DFT (PBE) predicts that Cd2SSe (P3m1) has a CBM effective mass of 0.08 m_0.